Calculated properties

Task: estimate the r²SCAN+D3(BJ) result for monoclinic LiVF$_{6}$ in C2/m ([001] axis strained uniaxially by +2.4%).
Answer: ΔE vs. the undeformed cell 0.694 meV/atom and axial stress under uniaxial loading (tensile positive) 0.740 GPa

Q: What does r²SCAN give for cubic Li$_{2}$O in Fm-3m (-4.5% isotropic strain within the (110) plane)?
A: The ΔE vs. the undeformed cell is 25.80 meV/atom and the average of the two in-plane principal stresses (tension taken as positive) is -11.71 GPa.

Q: What does r²SCAN give for hexagonal MoN$_{2}$ in P-6m2 ((0001)-plane biaxial strain: +2.25%, cell clamped out of plane)?
A: The ΔE vs. the undeformed cell is 20.65 meV/atom and the average of the two in-plane principal stresses (tension taken as positive) is 15.00 GPa.

Q: What does PET-OMat-S (machine-learned potential) give for cubic Ti$_{6}$PdPt in Pm-3 (+0.75% isotropic strain within the (110) plane)?
A: The ΔE vs. the undeformed cell is 1.042 meV/atom and the average of the two in-plane principal stresses (tension taken as positive) is 1.422 GPa.

Q: What does HSE06 give for cubic Mn$_{2}$CoGa in F-43m ((001)-plane biaxial strain: +3.6%, cell clamped out of plane) (remark: doubtful)?
A: The ΔE vs. the undeformed cell is 15.38 meV/atom and the average of the two in-plane principal stresses (tension taken as positive) is 4.799 GPa.

Q: What does SevenNet-l3i5 (machine-learned potential) give for orthorhombic GaS in Pnnm ([100] axis strained uniaxially by +2%)?
A: The ΔE vs. the undeformed cell is 0.498 meV/atom and the axial stress under uniaxial loading (tensile positive) is 0.321 GPa.

Task: estimate the PET-OMAD-S (machine-learned potential) result for orthorhombic CaLaNiCu in Amm2 ([001] axis strained uniaxially by -3%) (remark: doubtful: it relaxed to a cell whose proportions differ from the given one's by over 8%).
Answer: ΔE vs. the undeformed cell 2.991 meV/atom and axial stress under uniaxial loading (tensile positive) -1.602 GPa

Task: estimate the PET-OMat-S (machine-learned potential) result for monoclinic Zn$_{5}$NiO$_{6}$ in C2/m (sheared by +4.5% between the [100] and [010] axes).
Answer: ΔE vs. the undeformed cell 4.265 meV/atom and shear stress component 3.082 GPa

Q: What does r²SCAN give for wurtzite BAs ([0001] axis strained uniaxially by -4.5%)?
A: The ΔE vs. the undeformed cell is 36.96 meV/atom and the axial stress under uniaxial loading (tensile positive) is -19.89 GPa.

Task: estimate the OFR2 result for tetragonal HfSiO$_{4}$ in I4$_{1}$/amd (+1% isotropic strain within the (100) plane).
Answer: ΔE vs. the undeformed cell 3.447 meV/atom and average of the two in-plane principal stresses (tension taken as positive) 5.399 GPa

Task: estimate the AM05 result for trigonal MgCdSSe in P3m1 (+2% isotropic strain within the (0001) plane).
Answer: ΔE vs. the undeformed cell 5.269 meV/atom and average of the two in-plane principal stresses (tension taken as positive) 1.628 GPa

Q: What does GGA-PBEsol give for M-type LuTaO4 in C2/c (-0.8% biaxial strain in the (001) plane)?
A: The ΔE vs. the undeformed cell is 1.263 meV/atom and the average of the two in-plane principal stresses (tension taken as positive) is -2.187 GPa.

Task: estimate the r²SCAN result for cubic SnS$_{2}$ in Fd-3m (sheared by +3.6% between the [001] and [110] axes).
Answer: ΔE vs. the undeformed cell 3.695 meV/atom and shear stress component 1.389 GPa

Task: estimate the r²SCAN+D3(BJ) result for rhombohedral ScIn$_{3}$AlN$_{5}$ in R3m ([1-100] axis strained uniaxially by +3%).
Answer: ΔE vs. the undeformed cell 6.452 meV/atom and axial stress under uniaxial loading (tensile positive) 4.940 GPa

Q: What does PET-MAD-S 1.6 (machine-learned potential) give for tetragonal CaCo$_{2}$Si$_{2}$ in I4/mmm (-1.2% isotropic strain within the (001) plane)?
A: The ΔE vs. the undeformed cell is 3.392 meV/atom and the average of the two in-plane principal stresses (tension taken as positive) is -3.106 GPa.

Q: What does r²SCAN give for orthorhombic ordered In$_{0.5}$Al$_{0.5}$N in Pmc2$_{1}$ (-2.4% isotropic strain within the (010) plane)?
A: The ΔE vs. the undeformed cell is 15.47 meV/atom and the average of the two in-plane principal stresses (tension taken as positive) is -7.979 GPa.

Task: estimate the GGA-PBEsol result for rhombohedral LaAlO$_{3}$ in R-3c (+2% [11-20] uniaxial strain, lateral dimensions fixed).
Answer: ΔE vs. the undeformed cell 4.220 meV/atom and axial stress under uniaxial loading (tensile positive) 6.782 GPa

Task: estimate the SevenNet-0 (machine-learned potential) result for rhombohedral SrThCl$_{6}$ in R-3 (sheared by +0.75% between the [11-20] and [0001] axes) (remark: doubtful: it relaxed to a cell whose proportions differ from the given one's by over 8%).
Answer: ΔE vs. the undeformed cell 0.035 meV/atom and shear stress component 0.042 GPa

Q: What does MACE-MPA-0 (machine-learned potential) give for delafossite LaCuO2 in R-3m (+2% uniaxial strain along [11-20])?
A: The ΔE vs. the undeformed cell is 2.594 meV/atom and the axial stress under uniaxial loading (tensile positive) is 2.254 GPa.

Q: What does GGA-PBEsol give for LuInSe2 in R3m (+1% biaxial strain in the (0001) plane, other dimensions held)?
A: The ΔE vs. the undeformed cell is 1.525 meV/atom and the average of the two in-plane principal stresses (tension taken as positive) is 0.913 GPa.

Q: What does r²SCAN+D3(BJ) give for rhombohedral LaH$_{2}$I in R-3m (sheared by +3% between the [11-20] and [1-100] axes)?
A: The ΔE vs. the undeformed cell is 2.176 meV/atom and the shear stress component is 1.119 GPa.

Task: estimate the GGA-PBEsol result for orthorhombic Sc$_{6}$AlN$_{7}$ in Immm (-1.6% isotropic strain within the (001) plane).
Answer: ΔE vs. the undeformed cell 8.837 meV/atom and average of the two in-plane principal stresses (tension taken as positive) -8.395 GPa

Task: estimate the r²SCAN result for rhombohedral Y$_{2}$Sc$_{2}$AlN$_{5}$ in R3m (+2% [1-100] uniaxial strain, lateral dimensions fixed).
Answer: ΔE vs. the undeformed cell 5.213 meV/atom and axial stress under uniaxial loading (tensile positive) 6.786 GPa

Task: estimate the MACE-MPA-0 (machine-learned potential) result for lonsdaleite Ge ([1-100] axis strained uniaxially by -2%).
Answer: ΔE vs. the undeformed cell 3.596 meV/atom and axial stress under uniaxial loading (tensile positive) -2.440 GPa

Q: What does GGA-PBEsol give for zincblende BeS ([001] axis strained uniaxially by -2%)?
A: The ΔE vs. the undeformed cell is 2.245 meV/atom and the axial stress under uniaxial loading (tensile positive) is -2.373 GPa.

Task: estimate the r²SCAN+D3(BJ) result for tetragonal PH$_{4}$Br in P4/nmm (sheared by +3% between the [100] and [001] axes).
Answer: ΔE vs. the undeformed cell 0.540 meV/atom and shear stress component 0.454 GPa

Q: What does GGA-PBEsol give for rhombohedral Mg$_{2}$AlGa$_{3}$O$_{8}$ in R-3m (sheared by +4.5% between the [11-20] and [1-100] axes)?
A: The ΔE vs. the undeformed cell is 6.049 meV/atom and the shear stress component is 4.215 GPa.

Q: What does PBEsol+D3(BJ) give for chalcopyrite AgAlS$_{2}$ ((001)-plane biaxial strain: +2.4%, cell clamped out of plane)?
A: The ΔE vs. the undeformed cell is 12.02 meV/atom and the average of the two in-plane principal stresses (tension taken as positive) is 3.682 GPa.

Task: estimate the r²SCAN result for chalcopyrite MgSiP$_{2}$ in I-42d ([110] axis strained uniaxially by +1%).
Answer: ΔE vs. the undeformed cell 0.544 meV/atom and axial stress under uniaxial loading (tensile positive) 0.833 GPa

Q: What does MACE-MPA-0 (machine-learned potential) give for MoSi2-type Au2Al in I4/mmm (+1% biaxial strain in the (001) plane)?
A: The ΔE vs. the undeformed cell is 0.855 meV/atom and the average of the two in-plane principal stresses (tension taken as positive) is 0.822 GPa.

Task: estimate the PET-OMat-S (machine-learned potential) result for cubic Hf$_{4}$N in Pm-3m ([001] axis strained uniaxially by -2.25%).
Answer: ΔE vs. the undeformed cell 4.777 meV/atom and axial stress under uniaxial loading (tensile positive) -3.816 GPa

Task: estimate the r²SCAN+D3(BJ) result for CsK2RbAu2P2 in Pm (-2% biaxial strain in the (001) plane).
Answer: ΔE vs. the undeformed cell 1.970 meV/atom and average of the two in-plane principal stresses (tension taken as positive) -0.544 GPa